Simulation summary

[r2SCAN shifted to the HSE06 gap] CaYb(CN2)Br2 (space group Cm): direct absorption edge (α = 1 μm⁻¹) = 3.16 eV, calculated E_onset − E_g = 0.08 eV, direct absorption edge (α = 10 μm⁻¹) = 3.23 eV, α_direct at λ = 589 nm = 0.00 per μm, ideal solar cell efficiency η (thickness L = 0.5 μm, direct absorption) = 3.0 %
[r2SCAN shifted to the HSE06 gap] Ca2 Cd1 Cl2 O2 (space group C2/m, #12): direct absorption edge (α = 1 μm⁻¹) = 5.23 eV, calculated E_onset − E_g = 0.35 eV, direct absorption edge (α = 10 μm⁻¹) = 5.78 eV, α_direct at λ = 589 nm = 0.00 per μm, ideal solar cell efficiency η (thickness L = 0.5 μm, direct absorption) = 0.0 %
[r2SCAN shifted to the HSE06 gap] Bi1 F6 Hg1 Li1 (space group P3̄1c, #163): direct absorption edge (α = 1 μm⁻¹) = 4.77 eV, calculated E_onset − E_g = 0.48 eV, direct absorption edge (α = 10 μm⁻¹) = 4.85 eV, α_direct at λ = 589 nm = 0.00 per μm, ideal solar cell efficiency η (thickness L = 0.5 μm, direct absorption) = 0.0 %
[r2SCAN+rVV10 shifted to the HSE06 gap] Al1 Au1 Cl6 K2 (space group C2, #5): direct absorption edge (α = 1 μm⁻¹) = 5.98 eV, calculated E_onset − E_g = 0.67 eV, direct absorption edge (α = 10 μm⁻¹) = 6.81 eV, α_direct at λ = 589 nm = 0.00 per μm, ideal solar cell efficiency η (thickness L = 0.5 μm, direct absorption) = 0.0 %
[r2SCAN+U shifted to the HSE06 gap] Mo1 Na1 O6 Si2 (space group C2/c, #15): direct absorption edge (α = 1 μm⁻¹) = 4.24 eV, calculated E_onset − E_g = 0.48 eV, direct absorption edge (α = 10 μm⁻¹) = 6.06 eV, α_direct at λ = 589 nm = 0.00 per μm, ideal solar cell efficiency η (thickness L = 0.5 μm, direct absorption) = 0.0 %
[r2SCAN shifted to the HSE06 gap] I6 O18 Pr2 (space group P2₁/c, #14) (remark: 4f levels left out): direct absorption edge (α = 1 μm⁻¹) = 4.94 eV, calculated E_onset − E_g = 0.01 eV, direct absorption edge (α = 10 μm⁻¹) = 5.20 eV, α_direct at λ = 589 nm = 0.00 per μm, ideal solar cell efficiency η (thickness L = 0.5 μm, direct absorption) = 0.0 %
[r2SCAN shifted to the HSE06 gap] B5 Cu1 Lu1 O10 (space group Ibam, #72): direct absorption edge (α = 1 μm⁻¹) = 5.58 eV, calculated E_onset − E_g = 1.17 eV, direct absorption edge (α = 10 μm⁻¹) = 5.89 eV, α_direct at λ = 589 nm = 0.00 per μm, ideal solar cell efficiency η (thickness L = 0.5 μm, direct absorption) = 0.0 %
[r2SCAN+rVV10 shifted to the HSE06 gap] At2 Br1 Y1 (space group C2/m, #12): direct absorption edge (α = 1 μm⁻¹) = 3.50 eV, calculated E_onset − E_g = 0.40 eV, direct absorption edge (α = 10 μm⁻¹) = 3.80 eV, α_direct at λ = 589 nm = 0.00 per μm, ideal solar cell efficiency η (thickness L = 0.5 μm, direct absorption) = 1.3 %
[r2SCAN+rVV10 shifted to the HSE06 gap] Sr5PoSe4 (space group I4/m): direct absorption edge (α = 1 μm⁻¹) = 3.16 eV, calculated E_onset − E_g = 0.38 eV, direct absorption edge (α = 10 μm⁻¹) = 3.64 eV, α_direct at λ = 589 nm = 0.00 per μm, ideal solar cell efficiency η (thickness L = 0.5 μm, direct absorption) = 3.0 %
[r2SCAN+U shifted to the HSE06 gap] NaCo3(HAsO4)2(AsO4) (space group C2/c): direct absorption edge (α = 1 μm⁻¹) = 4.63 eV, calculated E_onset − E_g = 0.69 eV, direct absorption edge (α = 10 μm⁻¹) = 5.59 eV, α_direct at λ = 589 nm = 0.00 per μm, ideal solar cell efficiency η (thickness L = 0.5 μm, direct absorption) = 0.0 %
[r2SCAN shifted to the HSE06 gap] K₂ZnZr₂F₁₂·6H₂O (space group P2₁/c, #14): direct absorption edge (α = 1 μm⁻¹) = 8.69 eV, calculated E_onset − E_g = 1.11 eV, direct absorption edge (α = 10 μm⁻¹) = 9.30 eV, α_direct at λ = 589 nm = 0.00 per μm, ideal solar cell efficiency η (thickness L = 0.5 μm, direct absorption) = 0.0 %
[r2SCAN shifted to the HSE06 gap] C1 Na1 O5 Pu1 (space group P6₃/mmc, #194): direct absorption edge (α = 1 μm⁻¹) = 5.52 eV, calculated E_onset − E_g = 0.98 eV, direct absorption edge (α = 10 μm⁻¹) = 7.43 eV, α_direct at λ = 589 nm = 0.00 per μm, ideal solar cell efficiency η (thickness L = 0.5 μm, direct absorption) = 0.0 %
[r2SCAN+U shifted to the HSE06 gap] Ba2CoSi2O7 (space group C2/c): direct absorption edge (α = 1 μm⁻¹) = 4.80 eV, calculated E_onset − E_g = 0.06 eV, direct absorption edge (α = 10 μm⁻¹) = 6.55 eV, α_direct at λ = 589 nm = 0.00 per μm, ideal solar cell efficiency η (thickness L = 0.5 μm, direct absorption) = 0.0 %
[r2SCAN+U shifted to the HSE06 gap] Na1 O6 Sr3 U1 (space group R3̄c, #167): direct absorption edge (α = 1 μm⁻¹) = 5.71 eV, calculated E_onset − E_g = 1.66 eV, direct absorption edge (α = 10 μm⁻¹) = 5.91 eV, α_direct at λ = 589 nm = 0.00 per μm, ideal solar cell efficiency η (thickness L = 0.5 μm, direct absorption) = 0.0 %
[r2SCAN+rVV10 shifted to the HSE06 gap] C7H7BrOS (space group P212121): direct absorption edge (α = 1 μm⁻¹) = 4.66 eV, calculated E_onset − E_g = 0.09 eV, direct absorption edge (α = 10 μm⁻¹) = 4.74 eV, α_direct at λ = 589 nm = 0.00 per μm, ideal solar cell efficiency η (thickness L = 0.5 μm, direct absorption) = 0.0 %
[r2SCAN shifted to the HSE06 gap] Ba4 O6 Pd1 (space group R3̄c, #167): direct absorption edge (α = 1 μm⁻¹) = 3.27 eV, calculated E_onset − E_g = 0.38 eV, direct absorption edge (α = 10 μm⁻¹) = 3.67 eV, α_direct at λ = 589 nm = 0.00 per μm, ideal solar cell efficiency η (thickness L = 0.5 μm, direct absorption) = 2.4 %
[r2SCAN shifted to the HSE06 gap] H1 O8 Se2 Tl3 (space group Cm, #8): direct absorption edge (α = 1 μm⁻¹) = 4.95 eV, calculated E_onset − E_g = 0.07 eV, direct absorption edge (α = 10 μm⁻¹) = 5.19 eV, α_direct at λ = 589 nm = 0.00 per μm, ideal solar cell efficiency η (thickness L = 0.5 μm, direct absorption) = 0.0 %
[r2SCAN+U shifted to the HSE06 gap] B4 Bi1 Mn3 O12 (space group C2, #5): direct absorption edge (α = 1 μm⁻¹) = 3.12 eV, calculated E_onset − E_g = 0.27 eV, direct absorption edge (α = 10 μm⁻¹) = 3.98 eV, α_direct at λ = 589 nm = 0.00 per μm, ideal solar cell efficiency η (thickness L = 0.5 μm, direct absorption) = 3.5 %
[r2SCAN shifted to the HSE06 gap] Al1 F6 Fr2 Na1 (space group R3̄m, #166): direct absorption edge (α = 1 μm⁻¹) = 8.55 eV, calculated E_onset − E_g = 0.15 eV, direct absorption edge (α = 10 μm⁻¹) = 9.38 eV, α_direct at λ = 589 nm = 0.00 per μm, ideal solar cell efficiency η (thickness L = 0.5 μm, direct absorption) = 0.0 %
[r2SCAN+rVV10 shifted to the HSE06 gap] Cl6 K1 Na2 Sb1 (space group R3, #146): direct absorption edge (α = 1 μm⁻¹) = 4.51 eV, calculated E_onset − E_g = 0.01 eV, direct absorption edge (α = 10 μm⁻¹) = 4.63 eV, α_direct at λ = 589 nm = 0.00 per μm, ideal solar cell efficiency η (thickness L = 0.5 μm, direct absorption) = 0.0 %
[r2SCAN+U shifted to the HSE06 gap] Cr1 Mn1 O8 P2 (space group P2₁/m, #11): direct absorption edge (α = 1 μm⁻¹) = 3.00 eV, calculated E_onset − E_g = 0.01 eV, direct absorption edge (α = 10 μm⁻¹) = 3.30 eV, α_direct at λ = 589 nm = 0.00 per μm, ideal solar cell efficiency η (thickness L = 0.5 μm, direct absorption) = 4.5 %
[r2SCAN shifted to the HSE06 gap] Na4 O12 Ti5 (space group P3̄, #147): direct absorption edge (α = 1 μm⁻¹) = 4.31 eV, calculated E_onset − E_g = 0.10 eV, direct absorption edge (α = 10 μm⁻¹) = 4.57 eV, α_direct at λ = 589 nm = 0.00 per μm, ideal solar cell efficiency η (thickness L = 0.5 μm, direct absorption) = 0.0 %
[r2SCAN+U shifted to the HSE06 gap] Co1 Cr2 Ge1 O6 (space group R3, #146): direct absorption edge (α = 1 μm⁻¹) = 4.02 eV, calculated E_onset − E_g = 0.02 eV, direct absorption edge (α = 10 μm⁻¹) = 4.24 eV, α_direct at λ = 589 nm = 0.00 per μm, ideal solar cell efficiency η (thickness L = 0.5 μm, direct absorption) = 0.0 %
[r2SCAN+U shifted to the HSE06 gap] Br2 Fr2 Mn1 O6 V2 (space group Cmm2, #35): direct absorption edge (α = 1 μm⁻¹) = 3.23 eV, calculated E_onset − E_g = 0.03 eV, direct absorption edge (α = 10 μm⁻¹) = 4.56 eV, α_direct at λ = 589 nm = 0.00 per μm, ideal solar cell efficiency η (thickness L = 0.5 μm, direct absorption) = 2.2 %
[r2SCAN shifted to the HSE06 gap] O6 Te1 Zn3 (space group R3, #146): direct absorption edge (α = 1 μm⁻¹) = 3.94 eV, calculated E_onset − E_g = 0.69 eV, direct absorption edge (α = 10 μm⁻¹) = 4.66 eV, α_direct at λ = 589 nm = 0.00 per μm, ideal solar cell efficiency η (thickness L = 0.5 μm, direct absorption) = 0.5 %
[r2SCAN+rVV10 shifted to the HSE06 gap] KPbYBr6 (space group P-31c): direct absorption edge (α = 1 μm⁻¹) = 5.13 eV, calculated E_onset − E_g = 0.14 eV, direct absorption edge (α = 10 μm⁻¹) = 5.13 eV, α_direct at λ = 589 nm = 0.00 per μm, ideal solar cell efficiency η (thickness L = 0.5 μm, direct absorption) = 0.0 %
[r2SCAN+rVV10 shifted to the HSE06 gap] C₁₀H₁₄FN₅O₅ (space group P2₁, #4): direct absorption edge (α = 1 μm⁻¹) = 4.85 eV, calculated E_onset − E_g = 0.00 eV, direct absorption edge (α = 10 μm⁻¹) = 4.85 eV, α_direct at λ = 589 nm = 0.00 per μm, ideal solar cell efficiency η (thickness L = 0.5 μm, direct absorption) = 0.0 %
[r2SCAN+rVV10 shifted to the HSE06 gap] CsGdBeS3 (space group Cmcm): direct absorption edge (α = 1 μm⁻¹) = 3.63 eV, calculated E_onset − E_g = 0.12 eV, direct absorption edge (α = 10 μm⁻¹) = 4.04 eV, α_direct at λ = 589 nm = 0.00 per μm, ideal solar cell efficiency η (thickness L = 0.5 μm, direct absorption) = 0.7 %
[r2SCAN shifted to the HSE06 gap] Ca4(CN2)N2 (space group Pnma): direct absorption edge (α = 1 μm⁻¹) = 3.10 eV, calculated E_onset − E_g = 0.31 eV, direct absorption edge (α = 10 μm⁻¹) = 3.65 eV, α_direct at λ = 589 nm = 0.00 per μm, ideal solar cell efficiency η (thickness L = 0.5 μm, direct absorption) = 3.5 %
[r2SCAN shifted to the HSE06 gap] Na2Ti3O7 (space group P21/m): direct absorption edge (α = 1 μm⁻¹) = 4.85 eV, calculated E_onset − E_g = 0.03 eV, direct absorption edge (α = 10 μm⁻¹) = 5.14 eV, α_direct at λ = 589 nm = 0.00 per μm, ideal solar cell efficiency η (thickness L = 0.5 μm, direct absorption) = 0.0 %
[r2SCAN+U+rVV10 shifted to the HSE06 gap] Br6 Mn1 Pb1 Tl2 (space group R3̄, #148): direct absorption edge (α = 1 μm⁻¹) = 3.91 eV, calculated E_onset − E_g = 0.37 eV, direct absorption edge (α = 10 μm⁻¹) = 4.16 eV, α_direct at λ = 589 nm = 0.00 per μm, ideal solar cell efficiency η (thickness L = 0.5 μm, direct absorption) = 0.1 %
[r2SCAN shifted to the HSE06 gap + SOC] F3 I1 Sr2 (space group C2/m, #12): direct absorption edge (α = 1 μm⁻¹) = 5.08 eV, calculated E_onset − E_g = 0.11 eV, direct absorption edge (α = 10 μm⁻¹) = 5.69 eV, α_direct at λ = 589 nm = 0.00 per μm, ideal solar cell efficiency η (thickness L = 0.5 μm, direct absorption) = 0.0 %